PET-OMAD-S (machine-learned potential) predicts that CaHfN2 in I41/amd has a C11 of 376.2 GPa, a C12 of 85.80 GPa, a C13 of 80.58 GPa, a C33 of 334.5 GPa and a C44 of -163.3 GPa.
PET-OMAD-S (machine-learned potential) predicts that PdCd in Pm-3m has a C11 of 112.1 GPa, a C12 of 137.8 GPa and a C44 of 77.88 GPa.
DFT-r2SCAN predicts that ScCo2 in Fd-3m (remark: doubtful) has a C11 of 112.4 GPa, a C12 of 149.2 GPa and a C44 of 32.08 GPa.
EAM (force field) predicts that AuAl in P213 (remark: doubtful: the cell is unstable against strain in DFT) has a C11 of 25.43 GPa, a C12 of 119.0 GPa and a C44 of 3.43 GPa.
DFT-r2SCAN predicts that SrPbF6 in R-3 (in the BaPbF6 lattice) has a C11 of 30.74 GPa, a C12 of 31.65 GPa, a C13 of 6.27 GPa, a C33 of 67.35 GPa and a C44 of 2.90 GPa.
DFT-PBEsol gives RbLiMoO4 in P63 (remark: doubtful: the cell is unstable against strain in DFT) a C11 of 36.78 GPa, a C12 of 15.53 GPa, a C13 of 14.76 GPa, a C33 of 53.55 GPa and a C44 of -5.44 GPa.
DFT-PBEsol gives SrHgAs in P-6m2 (remark: doubtful: the cell is unstable against strain in DFT) a C11 of 54.10 GPa, a C12 of 82.50 GPa, a C13 of 18.67 GPa, a C33 of 65.06 GPa and a C44 of 22.51 GPa.
PET-OMAD-S (machine-learned potential) gives NaLiZnTe2 in I-4m2 (remark: doubtful: the cell is unstable against strain in DFT) a C11 of 59.29 GPa, a C12 of 6.00 GPa, a C13 of 10.34 GPa, a C33 of 50.68 GPa and a C44 of -7.89 GPa.
DFT-HSE06 gives CaSc2Te4 in I422 (remark: doubtful: the cell is unstable against strain in DFT) a C11 of 18.51 GPa, a C12 of 28.50 GPa, a C13 of 12.23 GPa, a C33 of 84.46 GPa and a C44 of -5.63 GPa.
SevenNet-0 (machine-learned potential) predicts that BaMgAg2Nb2O8 in P-3 (in the BaMgAg2As2O8 lattice) has a C11 of 115.3 GPa, a C12 of 135.7 GPa, a C13 of 59.43 GPa, a C33 of 101.9 GPa and a C44 of 9.62 GPa.
DFT-PBEsol predicts that Zn3PbTe4 in P-43m has a C11 of 51.38 GPa, a C12 of 36.48 GPa and a C44 of -0.81 GPa.
DFT-HSE06 gives In7Te in Fm-3m a C11 of 30.55 GPa, a C12 of 38.96 GPa and a C44 of 11.72 GPa.
PET-MAD-S 1.6 (machine-learned potential) gives CuTeAsSe in R3m a C11 of 64.46 GPa, a C12 of 67.98 GPa, a C13 of 23.14 GPa, a C33 of 58.86 GPa and a C44 of 9.98 GPa.
SevenNet-l3i5 (machine-learned potential) gives AgCuBr6 in R-3 (remark: doubtful: it relaxed to a cell whose proportions differ from the given one's by over 8%) a C11 of 15.68 GPa, a C12 of 12.63 GPa, a C13 of 12.88 GPa, a C33 of 22.92 GPa and a C44 of -13.06 GPa.
SevenNet-l3i5 (machine-learned potential) predicts that MgIn7 in Fm-3m has a C11 of 29.50 GPa, a C12 of 29.51 GPa and a C44 of -1.14 GPa.
r²SCAN+D3(BJ) predicts that ScSiSe3 in P-31m (on the lattice of ScSiTe3) has a C11 of 63.38 GPa, a C12 of 8.43 GPa, a C13 of -4.68 GPa, a C33 of -0.77 GPa and a C44 of 4.18 GPa.
PET-OMat-S (machine-learned potential) gives Ca2Ni4AgSb3 in P-4m2 a C11 of 124.5 GPa, a C12 of 43.45 GPa, a C13 of 76.39 GPa, a C33 of 122.8 GPa and a C44 of -34.67 GPa.
DFT-r2SCAN predicts that BeAl2P2 in P63/mmc (remark: doubtful: the cell is unstable against strain in DFT) has a C11 of 8.04 GPa, a C12 of 198.8 GPa, a C13 of 33.07 GPa, a C33 of 198.0 GPa and a C44 of 9.51 GPa.
DFT-HSE06 predicts that TiCo2Al in P4/mmm (remark: doubtful: differences from other cells or methods may come from unequal k-meshes, smearings or other settings) has a C11 of 187.1 GPa, a C12 of 309.4 GPa, a C13 of 105.7 GPa, a C33 of 399.3 GPa and a C44 of 116.0 GPa.
PET-OMat-S (machine-learned potential) gives Ag7In2 in P-3m1 a C11 of 126.1 GPa, a C12 of 65.34 GPa, a C13 of 49.52 GPa, a C33 of 141.8 GPa and a C44 of 14.18 GPa.
MACE-MPA-0 (machine-learned potential) predicts that HfCo2NiGe2 in P-4m2 has a C11 of 161.7 GPa, a C12 of 144.9 GPa, a C13 of 106.8 GPa, a C33 of 259.4 GPa and a C44 of -87.72 GPa.
DFT (LDA) gives CoAl2 in I4/mmm (remark: doubtful: differences from other cells or methods may come from unequal k-meshes, smearings or other settings) a C11 of 200.8 GPa, a C12 of 162.7 GPa, a C13 of 124.8 GPa, a C33 of 216.0 GPa and a C44 of 153.1 GPa.
MACE-MPA-0 (machine-learned potential) predicts that Nb8Ta in I4/mmm has a C11 of 234.3 GPa, a C12 of 126.0 GPa, a C13 of 127.0 GPa, a C33 of 232.9 GPa and a C44 of -10.74 GPa.
PET-OMat-S (machine-learned potential) gives ZrRu2N in P4/nmm (remark: doubtful: the cell is unstable against strain in DFT) a C11 of 285.3 GPa, a C12 of 301.1 GPa, a C13 of 134.9 GPa, a C33 of 412.1 GPa and a C44 of 90.75 GPa.
PET-MAD-S 1.6 (machine-learned potential) gives Cd3BeSSe3 in P3m1 a C11 of 41.79 GPa, a C12 of 66.55 GPa, a C13 of 39.86 GPa, a C33 of 116.7 GPa and a C44 of 14.15 GPa.
SevenNet-0 (machine-learned potential) gives Rh2AuGe in Fm-3m (remark: doubtful: the cell is unstable against strain in DFT) a C11 of 201.2 GPa, a C12 of 191.8 GPa and a C44 of -111.9 GPa.
rev-vdW-DF2 predicts that CuO in P3221 (remark: doubtful: the cell is unstable against strain in DFT) has a C11 of 20.13 GPa, a C12 of 275.5 GPa, a C13 of 101.2 GPa, a C33 of 205.2 GPa and a C44 of -52.11 GPa.
HSE12 gives VNi in Pm-3m (remark: doubtful: the cell is unstable against strain in DFT) a C11 of 120.1 GPa, a C12 of 279.4 GPa and a C44 of -34.90 GPa.
SevenNet-0 (machine-learned potential) predicts that SrRhH6 in R-3m has a C11 of 53.11 GPa, a C12 of 33.15 GPa, a C13 of 33.84 GPa, a C33 of 95.40 GPa and a C44 of 5.07 GPa.
MACE-MPA-0 (machine-learned potential) gives Ni3Ga in Fm-3m (remark: doubtful: the cell is unstable against strain in DFT) a C11 of 169.8 GPa, a C12 of 180.8 GPa and a C44 of 115.1 GPa.
DFT-PBEsol predicts that WAl8 in I4/mmm (remark: doubtful: the cell is unstable against strain in DFT) has a C11 of 94.98 GPa, a C12 of 139.1 GPa, a C13 of 78.80 GPa, a C33 of 164.5 GPa and a C44 of 18.44 GPa.
SevenNet-l3i5 (machine-learned potential) predicts that Co2AgCu2In in P-6m2 has a C11 of 118.5 GPa, a C12 of 200.0 GPa, a C13 of 61.85 GPa, a C33 of 242.7 GPa and a C44 of 12.42 GPa.